Computed values

[PET-MAD-S 1.6 (machine-learned potential)] Ag1 Sc1 Y2 [P4/mmm]: K0 = 52 GPa
[GGA-PBEsol] Hg1 Mg3 S4 [R3m]: K0 = 58 GPa
[HSE] Ta5Nb [Cmmm]: K0 = 201 GPa
[SevenNet-0+D3(BJ) (machine-learned potential)] C2 F6 O6 S1 Se1 Zn1 [R3]: K0 = 16 GPa
[DFT-LDA] SnGe2Si3N8 [R-3m]: K0 = 253 GPa
[GGA-PBEsol] K2Pb2S3 [C2/m]: K0 = 18 GPa
[PET-MAD-S 1.6 (machine-learned potential)] C1 Ge4 Pb1 [P3m1]: K0 = 36 GPa
[GGA-PBEsol] Au1 Ta1 [Pmmn]: K0 = 218 GPa
[DFT-LDA] Al: K0 = 83 GPa; vs lab value: bulk modulus 75.2 GPa
[PET-OMat-S (machine-learned potential)] NaMoCl6 [R-3]: K0 = 8 GPa
[GGA-PBEsol] BeCd4SSe4 [Imm2]: K0 = 58 GPa
[PET-OMat-S (machine-learned potential)] CuNi5B6 [Cm]: K0 = 187 GPa
[GGA-PBEsol] BeZn3Te3S [Cm]: K0 = 58 GPa
[SevenNet-l3i5 (machine-learned potential)] Ca1 Sc2 Te3 [P-3m1]: K0 = 52 GPa
[GGA-PBEsol] La6CuAuGa4 [I4/mmm]: K0 = 60 GPa
[GGA-PBEsol] Ag1 In1 Sn1 [P4/nmm]: K0 = 64 GPa